Calculated properties

NdCr(BO3)2 (R-3); DFT (r2SCAN) (remark: 4f moments left out); magnetization M: 0.00 μB/atom
PdP2 (palladium diphosphide) (Pa-3), temperature: 600, bands: hse06, doping: 21; Boltzmann transport at a constant relaxation time (r2SCAN's bands fitted to HSE06's, with spin-orbit coupling); Seebeck coefficient at 600 K and an electron concentration of 10²¹ cm⁻³ in the constant relaxation time approximation: -112 μV K⁻¹; inertial (conductivity) effective mass at 10²¹ electrons/cm³ and 600 K: 0.64 mₑ; complexity factor Nv*K* for n-type doping of 10²¹ carriers/cm³ at 600 K: 5.8; n-type PF_max (600 K, τ = 10 fs): 55.6 μW/(cm K²); (S²σ)_max for electron doping along the highest-PF axis (CRTA, τ = 10 fs, T = 600 K): 55.6 μW/(cm K²); best-to-worst-axis S²σ ratio at 600 K, at the electron concentration that maximises the best-axis S²σ: 1.0
Fe3Al (triiron aluminide) (I4/mmm); DFT (r2SCAN); magnetization M: 1.85 μB/atom [measured: Fe3Al (Fm-3m): saturation moment per atom 1.3 μB]
TiUPa (C2/m); DFT (r2SCAN); maximum magnetic moment on an individual atom: 0.84 Bohr magnetons; magnetic polarization J: 0.00 T; absolute value of the spin polarization at EF: 0.00 %; energy of the lowest non-ferromagnetic order relative to the ferromagnetic state: -29 meV per magnetic atom
Ta2Ti2Sr3KO12(100) slab (P4/mmm); DFT (r2SCAN); specific surface energy: 1.22 J/m²
SiTeS (P21/c); hybrid DFT (HSE06); theoretical band gap: 2.52 eV
Re2AgB3 (P-3m1); a learned potential, on a structure that the potential relaxed and DFT didn't; volume of the MLFF-optimized structure without DFT optimization: 10.78 Å3/atom; E_f (MLIP energy and geometry, not DFT-relaxed): -0.267 eV per atom; MLP-predicted formation energy with respect to competing phases for a structure relaxed by the MLP only, without DFT: 43 meV atom⁻¹
TlSbO2 (Pbcm); DFT (PBEsol); formation enthalpy: -1.10 eV per atom